Calculated properties

rev-vdW-DF2 run on Mo(N(CH3)2) adspecies on (321)-oriented Mo finished: shortest Mo_ads–Mo_surf distance = 2.44 angstrom, d(N_ads–Mo_surf), shortest = 2.18 angstrom, Mo–N bond length in the adsorbate = 2.19 angstrom, C–N bond length in the adsorbate = 1.47 angstrom